Computed values

[transition-state theory on HSE06-D3(BJ)//r²SCAN+rVV10 with a ωB97M-V cluster correction] otherwise H-passivated Si(110) surface, reaction AsH3(g) → AsH2* + H* (dissociative adsorption) at two bonded surface atoms (bare Ge and bare Ge), periodic surface cell, 1.25 nm² (remark: r2SCAN+rVV10 missed its lab check on barriers): log10 of the number of barrier crossings per second per free site from the gas at 1 Torr, 400 °C = 0.9, log10 of the number of barrier crossings per second per free site from the gas at 1 Torr, 600 °C = 1.3, log10 of the number of barrier crossings per second per free site from the gas at 1 Torr, 800 °C = 1.6, log10 of the number of barrier crossings per second per free site from the gas at 1 Torr, 1000 °C = 1.8, log10 of the rate constant in s⁻¹ from the adsorbed state at 400 °C = 6.2, log10 of the rate constant in s⁻¹ from the adsorbed state at 600 °C = 7.6
[transition-state theory on rev-vdW-DF2//r²SCAN+rVV10 (no better than guessing on published processes)] clean Mo(110) vs. amorphous HfO₂ with 6.7 OH/nm², initial uptake of MoCl5 after the inhibitor butanal (100 Pa; a layer with a one-molecule gap in each cell wherever it stays), at 10 Pa precursor (remark: this method missed its lab check on sticking probabilities; first steps on ideal surfaces, not a film's selectivity; one patch of a glass that a learned potential made; the limits are for a further step that takes 1 s or no time; this approach missed its lab check on selectivity; uptake on HfO2 is rough; uptake on Mo(110) is rough): lower limit of log10 of the uptake-rate ratio Mo(110)/HfO₂ at 250 °C = -5.7, lower limit of log10 of the uptake-rate ratio Mo(110)/HfO₂ at 400 °C = -5.5, lower limit of log10 of the uptake-rate ratio Mo(110)/HfO₂ at 550 °C = -6.4, upper limit of log10 of the uptake rate on Mo(110) over that on HfO₂ at 250 °C = 0.0, upper limit of log10 of the uptake rate on Mo(110) over that on HfO₂ at 400 °C = 0.0, upper limit of log10 of the uptake rate on Mo(110) over that on HfO₂ at 550 °C = -0.2